Computed values

The reaction H* + H* → H2(g) (recombinative desorption) at two bonded surface atoms (B-H and N-H) on otherwise bare GaN(10-10) (slab model with a 1.32 nm² lateral cell) was studied in transition-state theory on r²SCAN+rVV10 (remark: this method missed its lab check on barriers), where its base-10 logarithm of the barrier-crossing rate constant in s⁻¹ at 700 °C equals 3.6, its base-10 logarithm of the barrier-crossing rate constant in s⁻¹ at 900 °C equals 5.3 and its base-10 logarithm of the barrier-crossing rate constant in s⁻¹ at 1100 °C equals 6.5.

Within HSE06 hybrid DFT, the Si_Al–Hf_Al complex in aluminum nitride (charge -1, spin 1/2, about Cs symmetry, nucleus: N with 1 Si at 1.87 Å and 3 Al at 1.90 to 1.92 Å, 3.95 Å from the atom with the most spin, mean of 2 alike) is found to have an isotropic ¹⁴N hfcc of 12.1 MHz, a dipolar hyperfine coupling T of ¹⁴N (A∥ = A_iso + 2T) of 1.10 MHz, an e²Qq/h (¹⁴N) of 1.02 MHz, a quadrupole asymmetry parameter of 0.30, a net unpaired spin inside the atomic Voronoi polyhedron of 0.024 electrons and a net s-electron spin within the atom's projector augmented-wave sphere of 0.004 electrons.

An In atom (bonded to 6 O; 3.76 Å from the defect) at an O vacancy holding one H (charge +1; as H on metal; the missing O was bonded to 1 In and 3 Zn; nearest metals Zn at 2.1 Å, Zn at 2.2 Å, Zn at 2.4 Å, In at 2.4 Å and Zn at 3.1 Å) in amorphous In-Zn-O with In:Zn = 1:5 was studied in HSE06 on r²SCAN geometries (remark: such values missed their lab check, which had only other elements; a learned potential made the glass), where its QCC C_Q for In-115 equals -249 MHz.

An O atom (bonded to 2 In and 1 Ga; 2.69 Å from the defect) at an O vacancy holding one H (charge +1; as H on metal; the missing O was bonded to 2 In and 2 Zn; nearest metals Zn at 1.7 Å, In at 2.2 Å, In at 2.5 Å, Zn at 2.7 Å and Ga at 3.2 Å) in In-Ga-Zn oxide (amorphous, 1:1:2 metal atomic ratio) was studied in HSE06 on r²SCAN geometries (remark: such values missed their lab check; a learned potential made the glass), where its NQCC C_Q for ¹⁷O equals 5.11 MHz.

Within RPBE on r²SCAN geometries, Ge on Si's site in RuSi [Pm-3m] (remark: not checked against measurements) is found to have a Ge impurity formation energy, referenced to bulk Ge and bulk Si of 0.90 eV.

Within r²SCAN ΔSCF on r²SCAN+rVV10 geometries, a C atom (in a molecule with no bond to the surface; bonded to 4 C; C-C 1.53 to 1.54 Å) of intact adsorbed 2,2,6,6-tetramethyl-3,5-heptanedione (enol) on hydroxylated α-Al2O3(0001) slab carrying 15.3 bridging OH groups per square nanometer of surface (surface coverage 0.73 nm⁻²) (remark: not checked against measurements) is found to have a core-level C 1s binding-energy shift (relative to C bonded to 4 C in gaseous Hthd, 1.53, 1.53, 1.54 and 1.54 Å from its heavy neighbours) of -0.49 eV, an initial-state part of the C 1s shift (relative to C bonded to 4 C in gaseous Hthd, 1.53, 1.53, 1.54 and 1.54 Å from its heavy neighbours) of 0.21 eV and a final-state (screening) part of the C 1s shift (relative to C bonded to 4 C in gaseous Hthd, 1.53, 1.53, 1.54 and 1.54 Å from its heavy neighbours) of -0.70 eV.

Within ωB97M-V/C-PCM//B3LYP-D4, Si-Si bond cleavage in SiF3-SiH(SiH3)2 (a cluster model of silicon) by HF2⁻ in aqueous solution (1 M etchant, 3 more waters treated explicitly, associative channel) (remark: this method missed its lab check) is found to have a free energy of the pre-reaction complex with respect to the isolated reactants at 25 °C of 27.5 kJ/mol, a relative free energy ΔG of the adduct IM1 at 25 °C (separated reactants taken as zero) of -16.9 kJ/mol, a free energy of the second transition state (Si–F bond formation and hydrogen transfer) with respect to the isolated reactants at 25 °C of 8.2 kJ/mol, a Gibbs free energy change from the separated reactants to the second intermediate, an adduct, at 25 °C of -0.6 kJ/mol, a Gibbs energy of the third transition state relative to the separated reactants (Si-Si breaks and 2 H transfers, 25 °C) of 35.6 kJ/mol and a Gibbs free energy of the product complex relative to the separated reactants at 25 °C of -138.6 kJ/mol.

Within r2SCAN meta-GGA, an In atom (bonded to 6 O; 3.26 Å from the defect) at an O vacancy holding two H (charge 0; as two H on metals; the missing O was bonded to 4 In; nearest metals In at 2.2 Å, In at 2.3 Å, In at 2.4 Å, In at 2.8 Å and Zn at 3.0 Å) in In-Ga-Zn oxide (amorphous, 2:1:3 metal atomic ratio) (remark: not checked against measurements; a learned potential made the glass; with the core hole its sign may differ) is found to have an In 1s binding energy shift without final-state effects, relative to the In average in the defect-free film of 0.05 eV and an In 1s binding energy shift in the initial-state approximation, relative to the same atom without the defect of 0.30 eV.

A Zn atom (bonded to 4 O and 1 H; to 5 O without the defect; 2.04 Å from the defect) at an O vacancy holding one H (charge +1; as H on metal; the missing O was bonded to 1 In and 3 Zn; nearest metals Zn at 1.7 Å, Zn at 2.2 Å, In at 2.2 Å, Zn at 2.5 Å and Zn at 3.2 Å) in amorphous In-Zn-O with In:Zn = 1:3 was studied in HSE06 on r²SCAN geometries (remark: such values missed their lab check; a learned potential made the glass), where its ⁶⁷Zn NQCC (C_Q) equals -9.7 MHz.

Within r2SCAN meta-GGA, an O atom (bonded to 1 Ga and 2 Zn; 2.92 Å from the defect) at an O vacancy (charge +2; the missing O was bonded to 1 Ga and 2 Zn; nearest metals Zn at 1.7 Å, Ga at 2.6 Å, Zn at 3.1 Å, Zn at 3.2 Å and Ga at 3.3 Å) in amorphous Ga-Zn oxide (Ga:Zn = 1:2) (remark: not checked against measurements; a learned potential made the glass; without the cell's charged background, about 0.2 eV higher per unit of positive charge; with the core hole its sign may differ) is found to have an O 1s binding energy shift without final-state effects, relative to the O average in the defect-free film of -0.12 eV and an O 1s binding energy shift in the initial-state approximation, relative to the same atom without the defect of 0.41 eV.

Within PBEsol on r²SCAN geometries, Y diffusion by exchange with a vacancy in zirconium disilicide [Cmcm] (Zr-site substitution with a V_Zr partner, c < a < b setting) (remark: not checked against measurements; activation energies built on it missed their lab check) is found to have an Em in the (010) plane of 5.25 eV, an upper-bound activation energy for migration in three dimensions of 5.79 eV and a peak energy of the highest impurity–vacancy exchange step, measured from the most strongly bound impurity–vacancy pair of 5.25 eV.

The Zr_Si–S_O complex in alpha-quartz silica (net magnetization 1 μB (q = +1), 0 μB (q = 0)) was studied in HISS (remark: it has rearranged away from the named sites; such values missed their lab check), where its photon energy of vertical emission on electron capture at charge +1, if radiative equals 4.43 eV, its vertical optical ionization energy, electron to the conduction band, initial charge state 0 equals 7.65 eV, its vertical emission energy for radiative capture of a hole by the defect in charge state 0 equals 1.33 eV and its vertical absorption energy for exciting a valence band electron to the defect at charge +1 equals 4.54 eV.

P in-diffusion at Si-terminated NbSi2(10-12) (phosphorus coverage 1.0 nm⁻², from the most favorable site on the surface to the most favorable one at most 2.15 Å beneath it) was studied in RPBE on rescaled rev-vdW-DF2 geometries (remark: not checked against measurements; the saddle leads to a state with a displaced host atom), where its overall electronic energy barrier (w/o ZPVE) equals 3.66 eV.

Within DD-PBE0 on HSE06 geometries, the Zn_Ga–O_P complex in gallium phosphide (charge -1, spin 1/2, about Cs symmetry, nucleus: Ga with 4 P at 2.36 to 2.37 Å, 3.94 Å from the atom with the most spin) (remark: this charge is never the stable one; the isotropic part lacks core polarization) is found to have a gallium-69 contact hyperfine constant of 111 MHz and an axial hyperfine coupling constant b of ⁶⁹Ga (with A∥ = a + 2b) of 4.79 MHz.

The O_C–Mg_Si complex in 4H-silicon carbide [P63mc] (most stable geometry for each charge state) was studied in HSE06 hybrid DFT (remark: not checked against measurements), where its lowest principal elastic dipole moment at charge 0 (positive sign: defect expands the lattice) equals 3.9 eV, its median of the three elastic dipole tensor eigenvalues for the defect with charge 0 (positive when the crystal tends to expand) equals 6.6 eV and its largest principal value of the elastic dipole tensor in charge state 0 (positive for lattice expansion) equals 7.9 eV.

Vanadium (V, which isn't a vacancy) on Ga's site in InGaZnO4 [P2/m] (Ga and Zn ordered in rows, charge 0, spin 1, about Cs symmetry, nucleus: In with 6 O at 2.15 to 2.21 Å, 3.63 Å from the atom with the most spin, mean of 2 alike) was studied in PBEsol on HSE06 geometries, where its NQCC of ¹¹⁵In equals 145 MHz and its net unpaired spin inside the atomic Voronoi polyhedron equals 0.005 electrons.

Within r2SCAN meta-GGA, wurtzite AlN with Ca on 8.33% of the cation sites and Zr on 8.33% of the cation sites ((0001) film at +3% biaxial strain, one quasi-random Al40Ca4Zr4N48 cell, uniform polarization reversal through the layered hexagonal structure) (remark: the same calculation in r2SCAN+rVV10 missed its lab check; real films switch at far lower fields) is found to have an intrinsic Ec from the steepest slope of the path (forward) of 19.8 MV/cm and a backward intrinsic coercive field (maximum-slope estimate from the switching path) of 19.4 MV/cm.

Within r²SCAN+rVV10, one In atom on free-standing monolayer 1H-MoTe2 with two Te vacancies, one in each face and as close as they can be (remark: not checked against measurements; the top is a crossing of two electronic states; assumes that the spin changes freely; leaving the opening costs more; at its deepest site the atom has taken the place of one Mo, which it pushed off) is found to have an energy barrier for passing through the monolayer from its lowest-energy site of 1.16 eV.

Within LAK with a full core hole on r²SCAN geometries, an O atom (of a hydroxyl; neighbours Ga at 1.87 Å (which has 4 O), In at 2.19 Å (5 O); H at 0.999 Å; 1.0 Å from the defect) at interstitial H (charge +1; as a hydroxyl; nearest metals Ga at 2.4 Å, In at 2.6 Å, Ga at 2.7 Å, Ga at 2.9 Å and Ga at 3.0 Å) in amorphous In-Ga-O with In:Ga = 1:5 (convolved with a 1 eV broadening function, energies calibrated on the observed peak of ZnO) (remark: such values missed their lab check; a learned potential made the glass) is found to have an onset energy of the oxygen K-edge NEXAFS spectrum at the 0.25 Mb level of 533.64 eV, a center of gravity of the O K-edge absorption from 528 to 548 eV of 539.56 eV and a X-ray energy at which the O K-edge absorption has its only peak of 539.1 eV.

Within optB88-vdW//rev-vdW-DF2, the reaction Ir(Me-amd)(CO)2* → Ir(Me-amd)(CO)* + CO* on Ir(111) precovered with 5.0 C2H5 per nm² (1.61 nm² cell, Me-amd: N,N'-dimethylacetamidinate) (remark: the same calculation in rev-vdW-DF2 missed its lab check on clean surfaces' barriers) is found to have an ETS − EIS, with the adsorbed reactant as initial state of 0.37 eV, an apparent activation energy relative to the gas-phase reactant of -0.93 eV and a change in transition-state energy from the clean surface, with both energies relative to the gas of 2.29 eV.

A C atom (bonded to 3 H and Si; one of 6 alike) of intact adsorbed SiMe3(NHSiMe3) on bare GaAs(110) surface (surface coverage 0.74 nm⁻²) was studied in HSE06 ΔSCF on r²SCAN+rVV10 geometries (remark: its lab check passed, but had no case like this), where its binding energy Eb of the carbon 1s level with respect to the vacuum level of the surface without adsorbates (calibrated to one measured line) equals 289.65 eV.

Within LAK on r²SCAN geometries, an O atom (of a hydroxyl; neighbours In at 2.09 Å (which has 6 O), Zn at 2.12 Å (4 O), In at 2.34 Å (5 O); H at 0.975 Å; 0.98 Å from the defect) at interstitial H (charge -1; as a hydroxyl; nearest metals Zn at 2.4 Å, In at 2.4 Å, Zn at 2.4 Å, In at 2.5 Å and Zn at 2.9 Å) in In-Ga-Zn oxide (amorphous, 5:1:6 metal atomic ratio) (remark: such values missed their lab check; a learned potential made the glass; the structure isn't a minimum in HSE06; it may ionize in a larger cell; metals trap two of the electrons, and in HSE06 such forms are almost never as stable as charge +1) is found to have a NQCC C_Q for ¹⁷O of -5.85 MHz and a η (EFG) of 0.41.

The V_O–Mg_Ti complex in rutile (titanium dioxide) (charge -1, spin 1/2, about C1 symmetry, nucleus: Ti with 6 O at 1.91 to 2.03 Å, 3.53 Å from the atom with the most spin, mean of 2 alike) was studied in r²SCAN on HSE06 geometries (remark: hardly checked against measurements for such a metal; much of the isotropic part may be the PAW potential's error; the orbital term is left out, and may be large; in a test radical the isotropic part was over 25% off the all-electron value), where its isotropic hyperfine parameter a for ⁴⁷Ti equals -1.24 MHz.

Within HSE06 hybrid DFT, Na on Al's site in InAl3P4 [P-43m] (an ordered alloy) (remark: the host's gap may be too narrow) is found to have an E(+/0) - E_VBM of 0.14 eV, an E_CBM - E(+/0) of 2.26 eV, an E(0/-) - E_VBM of 0.66 eV, an E_CBM - E(0/-) of 1.74 eV, an E(-/2-) - E_VBM of 1.02 eV and an E_CBM - E(-/2-) of 1.38 eV.